First-principles data

LAK ΔSCF on r2SCAN geometries run on a-InGaZnO4 (low density, 5.53 g/cc), In atom (with a share of the trapped electrons; neighbours O at 2.16, 2.19 and 2.21 Å; nearest metal Zn at 2.99 Å; 2.16 Å from the defect) at an O vacancy holding one H (charge -1; as H on metal; the missing O was bonded to 1 In, 1 Ga and 2 Zn; nearest metals Ga at 1.9 Å, Zn at 2.0 Å, In at 2.2 Å, Zn at 2.7 Å and Ga at 3.5 Å) (remark: not checked against measurements; a learned potential made the glass; it may ionize in a larger cell; metals trap two of the electrons, and in HSE06 such forms are almost never as stable as charge +1; without the cell's charged background, about 0.2 eV higher per unit of positive charge) finished: ΔEB(In 3d) with respect to the pristine-film In average = -1.02 eV